Calculated properties

compound, space group, theory, remark, mixing energy relative to Hf₂TiN₂O₃ and Hf₂ZrN₂O₃ in the Amm2 structure [meV atom⁻¹]
ordered Hf₂Zr₀.₅Ti₀.₅N₂O₃, "Cm, monoclinic", LDA, doubtful: it includes the strain energy of another functional's geometry, 4.398